HISS predicts that a Se vacancy with one Cl atom added, near the a-HfO$_{2}$/ML-WSe$_{2}$ interface (located in the single layer of WSe$_{2}$, 1.6 Å off interface #1) (remark: one site in one model; a metastable level in HSE06; the same calculation in HSE06 missed its lab check) has a CTL (+1/0) referenced to the VBM of single-layer WSe$_{2}$ of 1.15 eV. TASK gives an Al2=O• dangling bond near the a-Al$_{2}$O$_{3}$/1L WSe$_{2}$ interface (in the amorphous Al$_{2}$O$_{3}$, 1.5 Å away from interface 1) (remark: one site in one model; one charge is only metastable; includes a wider rearrangement of the stack; the same calculation in HSE06 missed its lab check) a CTL (0/-1) referenced to the VBM of single-layer WSe$_{2}$ of -0.89 eV. HSE06+D3(BJ) gives an N vacancy with added H near the interface of h-BN on monolayer WSe$_{2}$ (1.9 Å into the h-BN from interface 1) (remark: one site in one model; one charge is only metastable; includes a wider rearrangement of the stack; its depth differs with its charge; this method missed its lab check) a CTL (+2/0) referenced to the VBM of single-layer WSe$_{2}$ of -0.28 eV and a CTL (+1/0) referenced to the VBM of single-layer WSe$_{2}$ of -0.64 eV.